Calculated properties

* Ti₅Si₄(110) surface (space group P4₁2₁2), Ti₅Si₄ termination above 2 Si: r2SCAN average surface stress (fxx + fyy)/2 (positive in tension) 1.3 N/m
* Sr₂GeN₂(100) surface (space group P4₂/mbc), Ge termination above N: r2SCAN average surface stress (fxx + fyy)/2 (positive in tension) 1.7 N/m
* stannite Cu2MnSnSe4 (space group I-42m), (001) surface, ending in half a plane of Cu over 2 Se, pattern: 1 of 2 that end so: r2SCAN average surface stress (fxx + fyy)/2 (positive in tension) 0.1 N/m
* Pt₂Si₃(0001) surface (space group P6₃/mmc), Si termination above Pt: r2SCAN average surface stress (fxx + fyy)/2 (positive in tension) 0.5 N/m
* Nb2Se9 (space group P-1), (1-10) surface, ending in Se over Se and Se: r2SCAN+rVV10 average surface stress (fxx + fyy)/2 (positive in tension) 0.1 N/m
* FeV₂S₄(20-1) surface (space group C2/m), S termination above VS: r2SCAN average surface stress (fxx + fyy)/2 (positive in tension) 1.5 N/m
* orthorhombic MnAl₆(111) surface, Al termination above Al and Al: r2SCAN average surface stress (fxx + fyy)/2 (positive in tension) 0.9 N/m
* ε-Cu3Sn (space group Pmmn), (010) surface, ending in half a plane of CuSn over 2 Cu: r2SCAN average surface stress (fxx + fyy)/2 (positive in tension) 0.8 N/m
* Tb₃Ru₂Ge₃(010) surface (space group Cmcm), 2 Tb termination above 2 Ge: r2SCAN average surface stress (fxx + fyy)/2 (positive in tension) 0.8 N/m
* YPd₅Ga₂(101) surface (space group I4/mmm), a half-occupied layer of Pd termination above Pd and Ga: r2SCAN average surface stress (fxx + fyy)/2 (positive in tension) 1.7 N/m
* Pb(OH)Cl (space group Pnma), (100) surface, ending in PbH over O: r2SCAN average surface stress (fxx + fyy)/2 (positive in tension) 0.0 N/m
* HfCu2P2 (space group P-3m1), (10-11) surface, ending in Cu over P: r2SCAN average surface stress (fxx + fyy)/2 (positive in tension) 0.0 N/m
* Cr₃B₄(001) surface (space group Immm), Cr termination above B: r2SCAN average surface stress (fxx + fyy)/2 (positive in tension) 0.7 N/m
* HgCd2S3 (space group Cmc21), (100) surface, ending in CdS over HgS: r2SCAN+rVV10 average surface stress (fxx + fyy)/2 (positive in tension) 0.3 N/m
* 3R-silver nickel oxide(01-12) surface (space group R-3m), O termination above AgNi: r2SCAN average surface stress (fxx + fyy)/2 (positive in tension) 2.6 N/m
* CaMgGe(101) surface (space group Pnma), CaGe termination above Ca: r2SCAN average surface stress (fxx + fyy)/2 (positive in tension) 0.2 N/m
* Zr4N (space group Cmce), (010) surface, ending in Zr over Zr and N: r2SCAN average surface stress (fxx + fyy)/2 (positive in tension) 0.9 N/m
* Y₃Cu₄Sn₄(100) surface (space group Immm), Y₃Cu₄Sn₄ termination above Y₃Cu₄Sn₄: r2SCAN average surface stress (fxx + fyy)/2 (positive in tension) 1.7 N/m
* PdAuBi2 (space group P-3m1), (0001) surface, ending in half a plane of Au over Bi: r2SCAN average surface stress (fxx + fyy)/2 (positive in tension) 1.3 N/m
* Cs₂SiAs₂(010) surface (space group Ibam), Cs termination above As: r2SCAN+rVV10 average surface stress (fxx + fyy)/2 (positive in tension) 0.2 N/m
* rutile tantalum(IV) oxide(001) surface (space group P4₂/mnm), TaO₂ termination above TaO₂: r2SCAN average surface stress (fxx + fyy)/2 (positive in tension) 2.2 N/m
* V8GaC4 (space group C2/m), (010) surface, ending in V8GaC4 over V8GaC4: r2SCAN average surface stress (fxx + fyy)/2 (positive in tension) -0.1 N/m
* DyMo6S8 (space group R-3), (10-11) surface, ending in half a plane of Dy over S: r2SCAN average surface stress (fxx + fyy)/2 (positive in tension) -2.3 N/m
* Mn₃Co₄Al(101) surface (space group I4/mmm), a half-occupied layer of Al termination above Co: r2SCAN average surface stress (fxx + fyy)/2 (positive in tension) -0.9 N/m
* CuTaO3 (space group C2/m), (001) surface, ending in half a plane of Cu over O: r2SCAN average surface stress (fxx + fyy)/2 (positive in tension) 1.2 N/m
* Hf₃TaN(111) surface (space group Pm-3m), a half-occupied layer of N termination above Hf₃Ta: r2SCAN average surface stress (fxx + fyy)/2 (positive in tension) 0.6 N/m
* Rb2Co3S4 (space group Ibam), (110) surface, ending in Rb over 2 S: r2SCAN average surface stress (fxx + fyy)/2 (positive in tension) 0.1 N/m
* P2S7 (space group P21/c), (100) surface, ending in S over S: r2SCAN+rVV10 average surface stress (fxx + fyy)/2 (positive in tension) 0.0 N/m
* monoclinic dysprosium(III) oxide(20-1) surface, O termination above O and 2 Dy: r2SCAN (remark: 4f levels left out) average surface stress (fxx + fyy)/2 (positive in tension) 2.8 N/m
* Co₄Ga₃Ge(100) surface (space group P4/mmm), a half-occupied layer of Co termination above Ga₃Ge: r2SCAN average surface stress (fxx + fyy)/2 (positive in tension) 1.2 N/m
* CaAl2Si2-type BaCd₂As₂(10-12) surface, As termination above Cd: r2SCAN+rVV10 average surface stress (fxx + fyy)/2 (positive in tension) 0.1 N/m
* Y₆SbO₁₂(21-34) surface (space group R-3), YO₃ termination above Y₄SbO₆: r2SCAN average surface stress (fxx + fyy)/2 (positive in tension) 0.6 N/m